Simulation summary

[DFT (PBEsol)] monoclinic Sn2PtLa (P21/m, no. 11), Al on the Sn site (site 1 of 3), 1 in 16: substitutional energy = -0.14 eV
[DFT (PBEsol)] Sr4CuPd3 (Pm): calculated VBM–CBM gap = 0.00 eV